DFT results

1. Al7P2As5 [I-4m2], Zn dopant on an Al site (site 2 of 4), 1 in 14: BEEF-vdW (remark: doubtful: it includes the strain energy of another functional's geometry) substitution energy 1.36 eV
2. Ag3AsS4 [Pmn2_1], Se dopant on a S site (site 1 of 3), 1 in 16: LDA (remark: doubtful: it includes the strain energy of another functional's geometry) substitution energy 0.35 eV
3. VMo3Ge5Si3 [Pm], Sn substituting for Ge (site 1 of 5), 1 in 10: rev-vdW-DF2 (remark: doubtful: it includes the strain energy of another functional's geometry) substitution energy 0.93 eV
4. NbO [Pm-3m], As dopant on a Nb site, 1 in 12: PBEsol substitution energy 2.72 eV
5. T′-La2CuO4 [I4/mmm], B substituting for Cu, 1 in 5: PBEsol substitution energy -3.79 eV
6. hexagonal perovskite BaNiO3, Ga dopant on a Ni site, 1 in 6: WC (remark: doubtful: it includes the strain energy of another functional's geometry) substitution energy -1.02 eV
7. SrNi4In2 [I4/mcm], Sn dopant on an In site, 1 in 8: r2SCAN substitution energy -0.33 eV
8. Mg2C [Fm-3m], Sn dopant on a Mg site, 1 in 32: PBEsol substitution energy 2.75 eV
9. MgV2HfO6 [R3], Sb dopant on a Hf site, 1 in 4: PBEsol (remark: doubtful: the cell isn't fully relaxed) substitution energy 7.00 eV
10. K2NiF4-type Ca2SiO4, Mo dopant on a Si site, 1 in 5: r2SCAN (remark: doubtful: the run may have ended in a false, metastable or unconverged electronic or spin state) substitution energy 3.96 eV
11. CaMn2I6 [P-31m], Te dopant on an I site, 1 in 18: rVV10 substitution energy 1.70 eV
12. Sr2TiTaO6 [Fm-3m], La dopant on a Sr site, 1 in 8: LDA (remark: doubtful: it includes the strain energy of another functional's geometry) substitution energy 0.07 eV
13. ZrTiIr2Co2Zn2 [P-4m2], Ta substituting for Zr, 1 in 4: r²SCAN+SOC (remark: doubtful: it includes the strain energy of another functional's geometry) substitution energy 0.30 eV
14. LaPtPdGa2 [Cmme], Au dopant on a Pt site, 1 in 6: r2SCAN substitution energy 0.88 eV
15. In3Al5PAs7 [Cm], Si substituting for Al (site 2 of 5), 1 in 15: PBEsol (remark: doubtful) substitution energy 1.58 eV
16. Bi2Si2O7 [C2/m], Sn dopant on a Si site, 1 in 6: PBEsol substitution energy 4.66 eV